optB88-vdW gives BaCaSbH (P6$_{3}$mc, No. 186) a lowest optical phonon at the zone centre (negative if imaginary) of 45.36 cm⁻¹.

MACE-MPA-0 (machine-learned potential) gives SrZn$_{4}$Ge$_{3}$ (strontium zinc germanide) (P4/mmm, No. 123) a lowest optical phonon at the zone centre (negative if imaginary) of 15.02 cm⁻¹.

GAM gives VSiP (P4/nmm, No. 129) a lowest optical phonon at the zone centre (negative if imaginary) of 157.5 cm⁻¹.

HSE06 hybrid DFT gives intermetallic SrMgPd$_{2}$Cd (I-4m2, No. 119) a lowest optical phonon at the zone centre (negative if imaginary) of 81.70 cm⁻¹.

GGA-PBEsol predicts that Cs$_{2}$LiCrH$_{6}$ (cesium lithium chromium hydride) (P-3m1, No. 164) has a lowest optical phonon at the zone centre (negative if imaginary) of 42.84 cm⁻¹.

MACE-MPA-0 (machine-learned potential) predicts that Mn6FeGaC2 (Fm-3m) has a lowest optical phonon at the zone centre (negative if imaginary) of -50.29 cm⁻¹.

GGA-PBEsol gives intermetallic CoAu$_{4}$Cu$_{3}$ (Pmmm, No. 47) a lowest optical phonon at the zone centre (negative if imaginary) of -32.13 cm⁻¹.

GGA-PBEsol gives Na$_{2}$InAlTe$_{4}$ (sodium indium aluminum telluride) (I-4, No. 82) a lowest optical phonon at the zone centre (negative if imaginary) of 31.43 cm⁻¹, a mean electronic relative permittivity of 6.236 and a long-wavelength refractive index (mean over directions) of 2.497.

MACE-MPA-0 (machine-learned potential) predicts that intermetallic Sc$_{2}$Rh$_{4}$GaAl (P4/mmm, No. 123) has a lowest optical phonon at the zone centre (negative if imaginary) of 125.5 cm⁻¹.

PET-MAD-S 1.6 (machine-learned potential) gives Sr2Au6Ge (Fm-3m) a lowest optical phonon at the zone centre (negative if imaginary) of 42.67 cm⁻¹.

GGA-PBEsol gives a sheet of TaSSe (+1% uniaxial strain along a shortest lattice vector) a lowest optical phonon at the zone centre (negative if imaginary) of 160.2 cm⁻¹.

rev-vdW-DF2 gives cyclohexasulfur (S) (under 0.5 GPa pressure) a lowest optical phonon at the zone centre (negative if imaginary) of 105.5 cm⁻¹.

GGA-PBEsol predicts that Nb3Ru2Mo3 (Immm) has a lowest optical phonon at the zone centre (negative if imaginary) of 59.50 cm⁻¹.

GGA-PBEsol gives Cu$_{2}$SnS$_{2}$Te (Imm2, No. 44) a lowest optical phonon at the zone centre (negative if imaginary) of 54.98 cm⁻¹.

PET-MAD-S 1.6 (machine-learned potential) predicts that CdSn4S2Te3 (I4/mmm) has a lowest optical phonon at the zone centre (negative if imaginary) of -114.2 cm⁻¹.

PET-OMat-S (machine-learned potential) gives CaZrSeO$_{6}$ (P312, No. 149) a lowest optical phonon at the zone centre (negative if imaginary) of 76.21 cm⁻¹.

PET-MAD-S 1.6 (machine-learned potential) predicts that NaSr3Pd (I4mm) has a lowest optical phonon at the zone centre (negative if imaginary) of 60.20 cm⁻¹.

PET-MAD-S 1.6+D3(BJ) (machine-learned potential) predicts that C$_{48}$H$_{20}$Cl$_{4}$ (P-1, No. 2) (under 2 GPa pressure) has a lowest optical phonon at the zone centre (negative if imaginary) of 49.46 cm⁻¹.

HSE06+D3(BJ) gives C$_{5}$H$_{5}$BrNO$_{4}$Re (P-1, No. 2) (under 1 GPa pressure) a lowest optical phonon at the zone centre (negative if imaginary) of 23.09 cm⁻¹.

MACE-MPA-0+D3(BJ) (machine-learned potential) gives NaTlHg$_{2}$Sb$_{2}$ (sodium thallium mercury antimonide) (P-3m1, No. 164) a lowest optical phonon at the zone centre (negative if imaginary) of 39.39 cm⁻¹.

MACE-MPA-0 (machine-learned potential) predicts that CoRuNiSi$_{6}$ (cobalt ruthenium nickel silicide) (P3m1, No. 156) has a lowest optical phonon at the zone centre (negative if imaginary) of 71.75 cm⁻¹.

GGA-PBEsol gives intermetallic Ti$_{5}$Cu$_{4}$Al (P4/mmm, No. 123) a lowest optical phonon at the zone centre (negative if imaginary) of 68.74 cm⁻¹.

PET-OMat-S (machine-learned potential) predicts that CuAsS (Pbcn, No. 60) has a lowest optical phonon at the zone centre (negative if imaginary) of 30.23 cm⁻¹.

r2SCAN meta-GGA predicts that Au3PSe4 (I-42m) has a lowest optical phonon at the zone centre (negative if imaginary) of -33.45 cm⁻¹.

WC predicts that AsSeF (P63mc) has a lowest optical phonon at the zone centre (negative if imaginary) of 22.90 cm⁻¹.

rVV10 predicts that C$_{10}$H$_{8}$I$_{2}$N$_{2}$Pt (C2/c, No. 15) (under 2 GPa pressure) has a lowest optical phonon at the zone centre (negative if imaginary) of 19.07 cm⁻¹.

PET-OMat-S+D3(BJ) (machine-learned potential) predicts that RhTeBr (C2/m, No. 12) has a lowest optical phonon at the zone centre (negative if imaginary) of 78.82 cm⁻¹.

HSE06 hybrid DFT gives intermetallic Ti$_{2}$Co$_{2}$Al (Immm, No. 71) a lowest optical phonon at the zone centre (negative if imaginary) of 85.83 cm⁻¹.

MACE-MPA-0 (machine-learned potential) predicts that intermetallic Nb$_{5}$Ru (P4/mmm, No. 123) has a lowest optical phonon at the zone centre (negative if imaginary) of 78.42 cm⁻¹.

SevenNet-0 (machine-learned potential) predicts that intermetallic HfPt$_{2}$ (I4/mmm, No. 139) has a lowest optical phonon at the zone centre (negative if imaginary) of 73.66 cm⁻¹.

PET-OMat-S (machine-learned potential) predicts that V$_{2}$AlC (vanadium aluminum carbide) (R-3m, No. 166) has a lowest optical phonon at the zone centre (negative if imaginary) of 172.1 cm⁻¹.

SevenNet-l3i5 (machine-learned potential) predicts that LiMnAu2 (Fm-3m) has a lowest optical phonon at the zone centre (negative if imaginary) of 75.53 cm⁻¹.